According to HSE, an O atom (bonded to 2 Si at 1.62 Å with an angle of 132°; 3.2 Å from the defect's centre; 4.8 Å into the amorphous SiO2 from the other interface) at interstitial H (charge -1; 3.8 Å into the amorphous SiO2 from the interface) in a stack of atomistic model 2 of SiO$_2$ on the (001) surface of silicon (remark: one small model of the interface) has an IAO partial charge on O in the ground state of -0.92 e.

According to HSE, an O atom (bonded to 1 H at 0.98 Å and 2 In at 2.15 to 2.18 Å; bonded to the added H; 5.6 Å into the amorphous In2O3 from the interface) at Al on In's site with added H (charge +3; 4.1 Å into the amorphous In2O3 from the interface) in a stack of amorphous HfO2 on amorphous In2O3 (remark: one small model of the interface; includes a wider rearrangement of the stack) has an IAO partial charge on O in the ground state of -0.73 e.